Si vacancy near the interface of an Al₂O₃ layer on 4H-SiC(0001), 5.9 Å into 4H-SiC from interface 1 (Si face, (0001), 4H-SiC/Al₂O₃), site bonded to 4 C
functional: HSE06
remark: one site in one model; the defect moves or rebonds away from this site; this method missed its lab check
vertical (+2 → +1) level relative to the valence band maximum of 4H-SiC: 1.74 eV
relaxation energy after the vertical transition from charge +2 to +1: 0.38 eV
vertical (+1 → +2) level relative to the valence band maximum of 4H-SiC: 0.98 eV
relaxation energy after the vertical transition from charge +1 to +2: 0.39 eV
mass-weighted atomic displacement on charge capture or emission, ΔQ (+2/+1): 0.9 amu^½ Å

fluorine diffusion from below toward the Mo(111) surface, 5.8 F/nm² adlayer (3/cell), weakest-bound atom, 2.15–4.3 Å deep → subsurface ≤ 2.15 Å deep, most stable site of each range, rest on the surface
functional: r2SCAN+rVV10 + harmonic transition-state theory on rescaled rev-vdW-DF2 geometries and vibrations
remark: not checked against measurements
log₁₀ k (T = 200 °C, k in s⁻¹): 9.4
log₁₀ k (T = 300 °C, k in s⁻¹): 10.1
log₁₀ k (T = 400 °C, k in s⁻¹): 10.5

TaN in P-62m, dissolved Pd, rich limits set by the pure elements or spontaneous vacancies, ignoring other compounds
functional: RPBE on r2SCAN geometries
remark: not checked against measurements; may not be converged with the cell's size; this route is in doubt
activation energy for interstitial diffusion at equilibrium under Ta-rich conditions, referenced to the most stable site: 6.89 eV
activation energy for interstitial diffusion at equilibrium under N-rich conditions, referenced to the most stable site: 8.86 eV

dissociation of adsorbed SiHCl₃ into adsorbed SiCl₃ and H on the Cl-covered, Si-terminated Mo₃Si(110) surface (8.9 Cl nm⁻²), slab cell with a surface area of 1.35 nm²
functional: r2SCAN+rVV10//rev-vdW-DF2
remark: the same calculation in rev-vdW-DF2 missed its lab check on clean surfaces' barriers; the layer rearranges into a higher form than its reference, and a lower one may exist; DFT didn't follow the whole path
energy barrier for the surface reaction from the adsorbed initial state: 2.80 eV
apparent activation energy relative to the gas-phase reactant: 2.40 eV

tetragonal SrTiO₃ in I4/mcm, #140, substitutional Rh on the Ti site, spin magnetic moments of 3 and 2 μB in charge states +2 and +1, respectively
functional: DD-r2SCAN + one-dimensional multiphonon theory with HSE06 coupling
remark: the carrier changes its orbital on the way; depends on the cell's size; may include a distortion of the host itself; such values missed their lab check badly, and real capture can be far faster
hole trapping cross-section at 300 K, direct multiphonon mechanism, trap charge +1 before capture: 2.1e-15 cm²

CH₃C(N)NC(a) → CH₂C(N)NC(a) + H(a) on RuAl(110)-Al/Ru
functional: rev-vdW-DF2
remark: not checked against measurements
reaction energy with each species adsorbed separately: 0.18 eV

gas-phase protolysis Co(tmeda)Cl2 + CH3CH(CH3)OH → Co(CH3CH(CH3)O)(tmeda)Cl + HCl, tmeda: tetramethylethylenediamine
functional: ωB97X-D3(BJ)
entropy of reaction at 298 K and 1 bar: -36.3 J/(mol K)
zero-point energy correction to the reaction enthalpy: -13.4 kJ mol⁻¹

vacancy-compensated La-doped Pca2₁ HfO₂ (La on 6.25% of cation sites, vacancies on 1.56% of O sites) with the dopants filling adjacent cation planes normal to b in turn, polar–spacer layer exchange pathway, uniform ferroelectric switching in a Hf₃₀La₂O₆₃ supercell at zero stress
functional: PBEsol
remark: not checked against measurements; another path to the same state is lower
barrier height for polarization switching: 91.5 meV per formula unit